DFT results

BaCaAsH [No. 187]; GGA-PBE; ρ_calc: 4.13 g/cc; energy relative to the most stable decomposition products: 18 meV atom⁻¹; cohesive energy (E_coh): 3.18 eV/atom
Be2PtS3 [No. 115]; HSE06 hybrid DFT; calculated minimum direct energy gap: 2.03 eV